Calculated properties

At the ωB97M(2)//PBE0-D3(BJ) level, the gas-phase reaction Ta(OEt)5 + NH3 → Ta(NH2)(OEt)4 + EtOH (remark: not checked against measurements; the saddle lies below the separated products; the barrier from the reactants' complex may be much higher) shows an activation enthalpy at 298 K (one step, from separated reactants) of 12.9 kJ/mol. At the B3LYP-D4/C-PCM level, the first transition state in the aqueous cleavage of the Ga-As bond of Ga(OH)2(H2O)-AsH2 (a cluster model of GaAs) by HCl (3 further explicit waters, etchant at 1 mol/L, its parts already together, direct path with no adduct; at this point: H transfer) shows a Ga-As distance (bond to the leaving group) of 2.432 Å and a magnitude of the imaginary frequency of 378 cm-1. At the rev-vdW-DF2 level, CO2(ads) → CO(ads) + O(ads) on Ir(111) at an O precoverage of 9.7 nm⁻² (surface cell area 1.03 nm²) (remark: this method missed its lab check on clean surfaces' barriers; the layer rearranges into a higher form than its reference, and a lower one may exist; the search may have missed a lower arrangement of the layer) shows an activation barrier from the adsorbed reactant of 1.85 eV, a reverse activation barrier from the separately adsorbed products of 0.81 eV, an energy of the transition state relative to the gas-phase reactant of 1.64 eV and an energy of the transition state less that on the clean surface, both relative to the gas of 1.32 eV. According to optB86b-vdW on r2SCAN geometries, nickel diffusion by exchange with a vacancy in cubic TaC (Fm-3m) (substitutional on the Ta site, paired with V_Ta) (remark: not checked against measurements) has a solute-vacancy binding energy (positive if they attract) of -0.10 eV. According to LC-ωPBE-D3(BJ)/SMD//B3LYP-D4, the aqueous cleavage of the Ge-Si bond of Ge(GeH3)2(OH)-SiH3 (a cluster model of SiGe) by HF (3 further explicit waters, etchant at 1 mol/L, direct path with no adduct) (remark: this method missed its lab check; the change with temperature is unreliable; ωB97M-V's barriers for Ge and SiGe are far above those from measured etch rates) has a log10 of the Eyring rate per bond in s⁻¹ (80 °C, 1 mol/L of etchant) of -12.8. According to transition-state theory on PBE0-D3(BJ), the gas-phase reaction Ge(NEtMe)4 + HF → GeF(NEtMe)3 + HNEtMe (remark: not checked against measurements; the reactants first form a complex; the barrier from the reactants' complex may be much higher) has a log10 of the rate per molecule in s⁻¹ under 100 Pa of the co-reactant (200 °C) of 2.3, a log10 of the rate per molecule in s⁻¹ under 100 Pa of the co-reactant (300 °C) of 2.4 and a log10 of the rate per molecule in s⁻¹ under 100 Pa of the co-reactant (400 °C) of 2.4. According to PBEsol ΔSCF on r2SCAN+rVV10 geometries, a surface W atom (bonded to 10 W, and to Cl and Ta of the adsorbate; 0.1 Å above the adsorbate-free surface's top heavy atom; one of 3 alike) beside reacted TaCl5 (split into Cl4Ta (on W) and Cl (on W)) on bare (110)-oriented tungsten surface (surface coverage 0.88 nm⁻²) (remark: its lab check passed, but had no case like this; other products may be lower) has a core-level W 4f7/2 binding energy (from the Fermi level, calibrated to one measured line) of 31.38 eV and a core-level W 4f7/2 binding-energy shift (relative to the substrate's own line) of -0.01 eV. According to RPBE-D3//r2SCAN+rVV10, H2O2 on the bare surface of amorphous InGaZnO4 (molecular adsorbate, areal density 0.86 nm⁻²) (remark: not checked against measurements; one small patch, and a learned potential made the glass; at best metastable, as a reacted form is lower in r2SCAN+rVV10) has an adsorption energy (negative if bound) of -1.20 eV. According to PBE0-D3(BJ)//ωB97X-D3(BJ), the gas-phase proton-transfer reaction BBr3 + CH3OH → BBr2OCH3 + HBr has a reaction enthalpy at 298 K of -74.7 kJ/mol. At the PBEsol ΔSCF on r2SCAN+rVV10 geometries level, an N atom (bonded to 2 C and Si, and to Al of the surface) of intact adsorbed SiMe3(NMe2) on bare Al(111) (coverage 0.91 per nm²) (remark: its lab check passed, but had no case like this; the hole is probably overscreened in this small cell) shows a core-level N 1s binding energy (from the Fermi level, calibrated to one measured line) of 400.19 eV. According to HSE06-D3(BJ)//r2SCAN+rVV10, the etch step (*O)3Si(CH3) + HF(g) → (*O)3SiF + CH4(g) (HF replacing CH3) on amorphous SiO2 with 4.1 Si-CH3 per nm² (bonded neighbors of one Si in the initial state: O (1.62 Å), O (1.64 Å), O (1.67 Å), C (1.85 Å), lateral cell area 1.45 nm²) (remark: r2SCAN+rVV10 missed its lab check on barriers; may include the release of crowding strain; one patch of a glass that a learned potential made; one site of one small amorphous model) has an activation barrier (from the adsorbed state) of 1.91 eV, a transition-state energy (relative to the separated reactants) of 1.51 eV and a reverse barrier (from the adsorbed products) of 3.30 eV. According to r2SCAN+rVV10, tetragonal Hf0.5Zr0.5O2 (P42/nmc) whose cation sites are 6.25% Y and 6.25% Gd and whose O sites are 3.12% vacant for charge compensation (zero pressure, one Hf14Zr14Y2Gd2O62 SQS) (remark: the tetragonal cell is distorted, and is tetragonal only on average; nearer to cubic than to tetragonal) has an effective coordination number of Y of 7.9, a mean bond length of Y of 2.323 Å, an effective coordination number of Hf of 6.7, a mean bond length of Hf of 2.133 Å, an effective coordination number of Zr of 7.0 and a mean bond length of Zr of 2.167 Å.